DFT results

wz-AlN with a cation-site Gd concentration of 33.3%, stress-free, Al₃₂Gd₁₆N₄₈ SQS supercell, one configuration / hybrid DFT (HSE06) / static permittivity perpendicular to c (at fixed strain): 10.58 / static permittivity along c (at fixed strain): 13.84
zirconium-doped wurtzite Al₀.₇₅Sc₀.₂₅N (6.25% of the cation sites) with 2.08% compensating cation vacancies, (0001) film, equibiaxial strain -2%, one SQS realization, cell contents Al₃₂Sc₁₂Zr₃N₄₈ / DFT (r2SCAN) (remark: not checked against measurements) / static permittivity perpendicular to c (at fixed strain): 9.49 / static permittivity along c (at fixed strain): 13.81
wz-ZnO with a cation-site Mg concentration of 16.7%, (0001) film, equibiaxial strain -1%, one SQS realization, cell contents Zn₄₀Mg₈O₄₈ / r2SCAN+rVV10 (remark: not checked against measurements) / static permittivity perpendicular to c (at fixed strain): 7.79 / static permittivity along c (at fixed strain): 8.56
wz-GaN with a cation-site La concentration of 33.3%, (0001) film, equibiaxial strain +1%, one SQS realization, cell contents Ga₃₂La₁₆N₄₈ / r2SCAN+rVV10 (remark: not checked against measurements) / static permittivity perpendicular to c (at fixed strain): 17.41 / static permittivity along c (at fixed strain): 20.57
wurtzite ZnO with 25% Li and 25% Ga on the cation sublattice, stress-free, Zn₂₄Li₁₂Ga₁₂O₄₈ SQS supercell, one configuration / DFT (r2SCAN) (remark: not checked against measurements) / static permittivity perpendicular to c (at fixed strain): 8.85 / static permittivity along c (at fixed strain): 9.39
wz-GaN with a cation-site Sc concentration of 33.3%, stress-free, Ga₃₂Sc₁₆N₄₈ SQS supercell, one configuration / r2SCAN+rVV10 (remark: not checked against measurements) / static permittivity perpendicular to c (at fixed strain): 10.64 / static permittivity along c (at fixed strain): 13.15
wurtzite AlN with 16.7% Zn and 16.7% Hf on the cation sublattice, (0001) film, equibiaxial strain +3%, one SQS realization, cell contents Al₃₂Zn₈Hf₈N₄₈ / DFT (LDA) (remark: not checked against measurements) / static permittivity perpendicular to c (at fixed strain): 10.41 / static permittivity along c (at fixed strain): 15.84
wz-GaN with a cation-site Yb concentration of 33.3%, stress-free, Ga₃₂Yb₁₆N₄₈ SQS supercell, one configuration / r2SCAN+rVV10 (remark: not checked against measurements) / static permittivity perpendicular to c (at fixed strain): 10.62 / static permittivity along c (at fixed strain): 13.42
wurtzite AlN with 8.33% B and 8.33% Gd on the cation sublattice, stress-free, Al₄₀B₄Gd₄N₄₈ SQS supercell, one configuration / hybrid DFT (HSE06) / static permittivity perpendicular to c (at fixed strain): 9.28 / static permittivity along c (at fixed strain): 10.72
wurtzite Al0.83Sc0.17N with Ga on 8.33% of the cation sites, stress-free, one quasi-random Al36Sc8Ga4N48 cell / DFT (PBEsol) / static permittivity perpendicular to c (at fixed strain): 9.31 / static permittivity along c (at fixed strain): 11.67
wurtzite AlN with 8.33% Ca and 8.33% Ti on the cation sublattice, (0001) film, equibiaxial strain -3%, one SQS realization, cell contents Al₄₀Ca₄Ti₄N₄₈ / r2SCAN+rVV10 (remark: not checked against measurements) / static permittivity perpendicular to c (at fixed strain): 8.65 / static permittivity along c (at fixed strain): 10.78
wz-Ga₀.₇₅Sc₀.₂₅N with a cation-site Lu concentration of 4.17%, stress-free, Ga₃₄Sc₁₂Lu₂N₄₈ SQS supercell, one configuration / r2SCAN+rVV10 (remark: not checked against measurements) / static permittivity perpendicular to c (at fixed strain): 10.52 / static permittivity along c (at fixed strain): 12.84